Simulation summary

Compound & Space group & System & Theory & Remark & Result \\
\hline
amorphous In-Ga-Zn-O (In:Ga:Zn = 1:3:6) & - & O atom (bonded to 1 In and 3 Zn at 1.94 to 2.13 Å), quenched structure 3, no defects & LAK on r2SCAN geometries & such values missed their lab check; a learned potential made the glass & C_Q (e²qQ/h) of ¹⁷O -3.09 MHz \\
a-TiO2 with a surface OH coverage of 4.1 per nm² & - & HfCl4 adsorbed on a full inhibitor layer of acetylacetone (enol) (bound by Hacac + OH* → C5H7O2* + H2O; 2.0 per nm²), lateral cell area: 1.46 nm² & r2SCAN+rVV10 & not checked against measurements; one patch of a glass that a learned potential made & molecular ΔE_ads (negative for binding) -1.92 eV \\
CH3F adsorbed on Al-terminated Al3Ti(110) & - & - & optB88-vdW//rev-vdW-DF2 & the same calculation in rev-vdW-DF2 missed its lab check on binding energies & free energy of adsorption with harmonic vibrational contributions at 200 °C and 10 Pa 0.74 eV; free energy of adsorption with harmonic vibrational contributions at 300 °C and 10 Pa 0.93 eV; free energy of adsorption with harmonic vibrational contributions at 400 °C and 10 Pa 1.12 eV \\
amorphous Si4O5N2 & - & one Ne atom, at one cell's lowest site, centred 2.79 Å from the nearest atom of the undisturbed glass, closest contact Ne to O 2.82 Å & PBE0-D3(BJ) on r2SCAN+rVV10 geometries & not checked against measurements; a learned potential made the glass & dissolution energy (referenced to the free gas, negative if favorable) -0.04 eV \\
amorphous In-Zn oxide (In:Zn = 1:3) & - & O atom (bonded to 4 Zn at 1.92 to 2.02 Å), defect-free, quenched sample 1 & r2SCAN & such values missed their lab check; a learned potential made the glass & C_Q (e²qQ/h) of ¹⁷O 2.10 MHz; η (EFG) 0.67 \\
low-density a-InGaZnO4 model with ρ = 5.24 g·cm⁻³ & - & Zn atom (bonded to 4 O; to 3 O without the defect; 3.80 Å from the defect) at an O vacancy holding two H (charge 0; as two H on metals; the missing O was bonded to 1 In, 1 Ga and 1 Zn; nearest metals Ga at 1.7 Å, Zn at 1.8 Å, In at 2.7 Å, Zn at 2.8 Å and In at 3.5 Å) & r2SCAN & not checked against measurements; a learned potential made the glass; with the core hole its sign may differ & ΔEB(Zn 1s, initial state) with respect to the pristine-film Zn average -0.16 eV; initial-state Zn 1s core-level shift (CLS) from the same atom's binding energy in the pristine structure -0.49 eV \\
clean C54-TiSi2(001) & - & full inhibitor layer of pyridine (bound by pyridine → C5H4N* + H*), 1.57 nm² supercell, coverage of 3.8 molecules/nm² & r2SCAN+rVV10 & the slab has a lower form & Φ 2.46 eV \\
pristine Cu(111) & - & O atom (in CH3O; bonded to C, and to 3 Cu of the surface) of reacted Ge(OMe)4 (split into C3H9GeO3 (on Cu) and CH3O (on Cu)), adsorbate coverage of 1.14 per nm² & r2SCAN on r2SCAN+rVV10 geometries & other products may be lower & ground-state partial charge on O from Bader analysis -1.16 e; Bader charge of O with the core hole (hole charge included) -0.74 e; number of electrons gained by the adsorbate on core-hole formation from Bader analysis, which overestimates the charge transfer 0.53 \\
AlSb & F-43m, cubic & C atom occupying an Al lattice site (C_{Al}), μi = μi(pure element) for every species & HSE06 & not checked against measurements & formation energy ΔEf with the Fermi level at the center of the bandgap 5.09 eV; most stable charge state with the Fermi level at midgap 0.00 e; defect formation energy at the valence band maximum (q = +1) 4.36 eV; defect formation energy at the valence band maximum (q = 0) 5.09 eV; defect formation energy at the valence band maximum (q = -1) 6.19 eV \\
aqueous-phase Ge–H bond breaking by the OH⁻ ion in GeH(GeH3)2-H (a molecular model of germanium) & - & plus 2 explicit H2O, etchant conc. 1 M, proceeding directly with no adduct on a path other than the lowest found & r2SCAN-D4/SMD//B3LYP-D4 & this method missed its lab check; ωB97M-V's barriers for Ge and SiGe are far above those from measured etch rates & Δ‡G at 25 °C (greatest increase from the reactants or any preceding local minimum) 109.6 kJ/mol \\
an isolated pair of neutral Al and V atoms & - & lowest electronic state found & scalar-relativistic r2SCAN & - & ε_HOMO(R = 0.45 Å) -4.54 eV; ε_HOMO(R = 0.5 Å) -4.91 eV; ε_HOMO(R = 0.6 Å) -5.24 eV; ε_HOMO(R = 0.7 Å) -4.93 eV; ε_HOMO(R = 0.8 Å) -3.73 eV; ε_HOMO(R = 0.9 Å) -3.36 eV \\
unsupported (101) nanosheet comprising 5 cationic layers of t-ZrO2 (P42/nmc) & - & H2O adsorbed on both surfaces at 4 per 45 Å² each, indexed to lattice parameters 3.6, 3.6 and 5.2 Å & r2SCAN+rVV10 & not checked against measurements; sensitive to the arrangement of H; the k-mesh can miss a band edge & bulk-referenced electron affinity (average of the two surfaces) 1.28 eV \\
quartz (SiO2) & P3221, trigonal & Ge-H pair (Ge_{Si}–H_{i}), net charge -1 e & r2SCAN & such values missed their lab check & initial-state Si 2p core-level shift (CLS, binding-energy scale) from pristine bulk for one atom in the shell 3.2 Å from the defect center, higher in value of the shell's 2 site classes -1.24 eV; initial-state Si 2p BE shift vs. pristine bulk (one atom, 3.3 Å from defect center) -1.38 eV; oxygen 1s initial-state core-level shift (CLS) in binding energy with respect to the pristine crystal, for the one atom with the lower value among 2 inequivalent types 3.5 Å from the center of the defect -0.85 eV; initial-state O 1s core-level shift (CLS, binding-energy scale) from pristine bulk for one atom in the shell 3.5 Å from the defect center, higher in value of the shell's 2 site classes -0.75 eV; initial-state O 1s BE shift vs. pristine bulk (one atom, 3.7 Å from defect center) -0.94 eV; initial-state O 1s BE shift vs. pristine bulk (one atom, 3.8 Å from defect center) -0.96 eV \\
the reaction Al(CH3)3* → Al(CH3)2* + CH3* on Al-terminated θ-CuAl2(001) precovered with 15.7 Al per nm² & - & 1.46 nm² cell & r2SCAN+rVV10//rev-vdW-DF2 & the same calculation in rev-vdW-DF2 missed its lab check on clean surfaces' barriers; the surface itself rearranges; an adsorbed state may be short-lived & intrinsic activation energy of the surface step, from the adsorbed reactant 0.02 eV \\
H-terminated Si(001)-(2×1) except at the reaction site & - & reaction B2H6(g) → BH3* + BH3(g) (dissociative adsorption; one BH3 stays on the Ga atom) at the two atoms of one dimer (bare Si and bare Ga), 2.36 nm² slab cell & r2SCAN+rVV10 & this method missed its lab check on barriers; the products lie above the transition state; the saddle covers only part of the step & transition-state energy relative to the adsorbed state 0.34 eV; ΔETS with reactants at infinite separation as reference -0.03 eV; overall barrier height, largest energy difference between any state and a later, higher one, counting desorption 0.75 eV \\
reaction TaF5(gas) + 13/2 SiH3Cl(gas) ⟶ TaSi2(solid) + 5/4 SiF4(gas) + 13/4 SiH2Cl2(gas) + 13/2 H2(gas) & - & - & optB88-vdW//rev-vdW-DF2 & this method missed its lab check, putting depositions too far uphill & reaction energy (electronic) -2.59 eV; ΔrG at 200 °C, pi = 1 bar for every gas -4.12 eV; ΔrG at 300 °C, pi = 1 bar for every gas -4.40 eV; ΔrG at 400 °C, pi = 1 bar for every gas -4.69 eV \\